tetragonal intermetallic Co2PtNi (I4/mmm), biaxially strained by -1% in the (100) plane by rMS-RPBEl => N(E) within ~0.2 eV of EF 0.753 states/eV per atom, mean Fermi speed 4.031 10⁵ m/s, spin polarization near EF -58.28 %, largest atomic spin magnetic moment 1.965 μ_B
orthorhombic Zr4CN (Cmmm), biaxially strained by +1% in the (010) plane by GGA-PBEsol => N(E) within ~0.2 eV of EF 0.628 states/eV per atom, strain energy Es 3.604 meV/atom, average of the two in-plane principal stresses (tension taken as positive) 3.568 GPa
hexagonal magnesium silicide Mg2Si (P-62m) by TPSS => N(E) within ~0.2 eV of EF 0.228 states/eV per atom
monoclinic molybdenum arsenide MoAs2 (C2/m), +4.5% shear deformation between [001] and [010] by HSE => N(E) within ~0.2 eV of EF 0.155 states/eV per atom, strain energy Es 7.212 meV/atom, shear stress component 3.045 GPa
rhombohedral intermetallic RhPd (R-3m) by HISS => N(E) within ~0.2 eV of EF 0.852 states/eV per atom, mean Fermi speed 6.037 10⁵ m/s
1T-TaS2 (P-3m1) by rev-vdW-DF2 => N(E) within ~0.2 eV of EF 0.498 states/eV per atom, mean Fermi speed 5.285 10⁵ m/s
tetragonal intermetallic Ta2W2Al (I4/mmm) by r²SCAN => N(E) within ~0.2 eV of EF 0.699 states/eV per atom
orthorhombic intermetallic Nb2Pd (Fmmm), biaxially strained by -1% in the (100) plane by OFR2 => N(E) within ~0.2 eV of EF 0.691 states/eV per atom, mean Fermi speed 5.063 10⁵ m/s, strain energy Es 1.721 meV/atom, average of the two in-plane principal stresses (tension taken as positive) -1.525 GPa
TaNb2RuN4 (Pmm2) by optB88-vdW => N(E) within ~0.2 eV of EF 0.321 states/eV per atom
SrMgAl4 (P6/mmm), -1% uniaxial strain along [11-20] by r²SCAN => N(E) within ~0.2 eV of EF 0.470 states/eV per atom
tetragonal ErGeS (P4/nmm) by LDA (VWN) => N(E) within ~0.2 eV of EF 3.953 states/eV per atom, spin polarization near EF -87.47 %, largest atomic spin magnetic moment 2.534 μ_B
hexagonal magnesium titanium aluminum carbide MgTi4AlC2 (P-6m2), same cell size and shape as MgV4AlC2 by r2SCAN+SOC => N(E) within ~0.2 eV of EF 0.545 states/eV per atom
MgNi2Ga (P4/mmm) by r²SCAN => N(E) within ~0.2 eV of EF 0.564 states/eV per atom, mean Fermi speed 4.587 10⁵ m/s
VMnF6 (R-3) by r²SCAN (remark: not the ground state; doubtful: the run may have ended in a false, metastable or unconverged electronic or spin state) => N(E) within ~0.2 eV of EF 0.856 states/eV per atom, spin polarization near EF -56.16 %
trigonal lithium hafnium phosphide Li2HfP2 (P-3m1) by GGA-PBEsol => N(E) within ~0.2 eV of EF 0.101 states/eV per atom, isotropic shear modulus μ (Hill approximation) 52.02 GPa, VRH Young's modulus 125.3 GPa, c11 149.0 GPa, c12 40.26 GPa, c13 37.07 GPa
MgLuY (I4mm), on the lattice of MgLaY by r²SCAN (remark: doubtful: the average over energy may be far from the value at the Fermi level itself, and can even change the other way) => N(E) within ~0.2 eV of EF 1.422 states/eV per atom, mean Fermi speed 2.408 10⁵ m/s
hexagonal sodium silver indium selenide Na2AgInSe2 (P-6m2) by TM => N(E) within ~0.2 eV of EF 0.145 states/eV per atom
tetragonal cesium cobalt phosphide CsCo2P2 (I4/mmm), +1.6% axial strain along [001] at fixed cross-section by GAM => N(E) within ~0.2 eV of EF 0.652 states/eV per atom, strain energy Es 0.986 meV/atom, uniaxial stress (+ tensile, − compressive) 1.148 GPa
orthorhombic intermetallic PtSn2 (Pnnm) by LDA => N(E) within ~0.2 eV of EF 0.464 states/eV per atom
orthorhombic intermetallic V2Co3 (Immm), under 12 GPa by GGA-PBEsol => N(E) within ~0.2 eV of EF 1.217 states/eV per atom
trigonal hafnium tantalum tin selenide HfTaSnSe6 (P3m1) by LDA => N(E) within ~0.2 eV of EF 0.293 states/eV per atom
Tl2VF6 (Fm-3m) by r²SCAN (remark: doubtful: the cells may be in different spin or electronic states, so their differences needn't come from the stated change) => N(E) within ~0.2 eV of EF 0.877 states/eV per atom, largest atomic spin magnetic moment 0.884 μ_B
L21 AlZnCu2 by GGA-PBEsol => N(E) within ~0.2 eV of EF 0.175 states/eV per atom, mean Fermi speed 13.95 10⁵ m/s, direction-averaged Drude plasma frequency 8.432 eV, ρ0λ averaged over transport directions 9.524 10⁻¹⁶ Ω m²
tetragonal intermetallic Ti4IrZn3 (P4/mmm) by r2SCAN+SOC => N(E) within ~0.2 eV of EF 0.723 states/eV per atom
RuGe2 (C2/m), at 10 GPa by r2SCAN+SOC (remark: doubtful: the average over energy may be far from the value at the Fermi level itself, and can even change the other way) => N(E) within ~0.2 eV of EF 0.159 states/eV per atom
MoC (Cmcm) by optB88-vdW => N(E) within ~0.2 eV of EF 0.519 states/eV per atom, mean Fermi speed 5.587 10⁵ m/s
orthorhombic LiSi2Sb3 (Imm2) by r2SCAN+SOC => N(E) within ~0.2 eV of EF 0.090 states/eV per atom
MgScZr2C (P4/mmm) by r²SCAN => N(E) within ~0.2 eV of EF 0.477 states/eV per atom, direction-averaged Drude plasma frequency 3.090 eV, unscreened plasma energy in the basal plane 3.200 eV, c-axis Drude plasma frequency 2.855 eV, ρ0λ averaged over transport directions 20.64 10⁻¹⁶ Ω m², product of resistivity and electron mean free path in the ab plane 19.50 10⁻¹⁶ Ω m²
W6SiAs (Pm-3), on the lattice of V6SiAs by r²SCAN => N(E) within ~0.2 eV of EF 0.383 states/eV per atom
tetragonal strontium silver silicide SrAgSi3 (I4mm), biaxially strained by -1.2% in the (110) plane by r2SCAN+D3(BJ) => N(E) within ~0.2 eV of EF 0.223 states/eV per atom, strain energy Es 2.208 meV/atom, average of the two in-plane principal stresses (tension taken as positive) -1.573 GPa
orthorhombic copper indium antimonide CuInSb (Fmmm) by vdW-DF-C09 => N(E) within ~0.2 eV of EF 0.374 states/eV per atom
tetragonal intermetallic BaScAl (P4/nmm), same cell size and shape as BaScSn by revTPSS => N(E) within ~0.2 eV of EF 0.708 states/eV per atom